r2SCAN+rVV10 run on K₂NaMgP [P4/nmm] finished: mass density = 1.48 g/cm³, cohesion energy = 2.11 eV per atom, D(E_F) = 0.267 per eV per atom
r2SCAN+rVV10 run on Mn₃SeS₂ [Immm] finished: mass density = 4.76 g/cm³, energy above the convex hull of competing phases = 27 meV per atom, cohesion energy = 4.23 eV per atom
DFT (r2SCAN) run on Zn₃MoN₄ [Pmn2₁] finished: m_h* along the heaviest direction = 2.02 m₀, vertical energy spacing from the valence band edge to the next band below = 0.46 eV, minimum interband spacing to the next-higher band over near-edge electron states = 0.00 eV, minimum energy spacing between the highest and second-highest valence bands near the band edge = 0.39 eV, average effective mass of the heavier carrier = 1.96 m₀, ⟨m*⟩(heavier carrier)/⟨m*⟩(lighter carrier) = 1.16
r2SCAN+rVV10 run on RbHSe [P2₁/m] finished: heat of formation = -0.8 eV per atom
hybrid DFT (HSE06) run on Cu₂Ga₂Se₃S [Fmm2] finished: magnetic moment = 0.0 μ_B/atom
r2SCAN with independent particles and r2SCAN's gap, where absorption reaches 1 per μm run on Sr₃SbAs [R-3] (remark: by direct transitions alone, 0.19 eV above the indirect gap) finished: photon energy at which the absorption coefficient reaches 1 μm⁻¹ = 1.48 eV
Boltzmann equation in r2SCAN+rVV10 run on Hg3Cd3Sb2Br6 [P-3m1] finished: mean κ_lat at T = 300 K obtained by solving the phonon Boltzmann equation with r2SCAN force constants = 0.81 W/mK
DFT (r2SCAN) run on NaAlTe₂ [I4/mcm] finished: magnetic moment = 0.0 μ_B/atom
r2SCAN, static, by perturbation theory run on WTeO₅ [P2₁] finished: static powder SHG coefficient = 10.42 pm/V, static-limit second-order nonlinear coefficient d for identical polarisations at the optimum orientation = 16.75 pm/V
DFT (r2SCAN) run on Y₂Mg₂In [I4/mmm] finished: magnetic moment = 0.0 μ_B/atom
r2SCAN+U run on KLiNiF6 [F-43m] finished: calculated direct band gap = 2.38 eV
hybrid DFT (HSE06) run on NaBiTi2O6 [R3] finished: cell volume per atom = 12 Å3/atom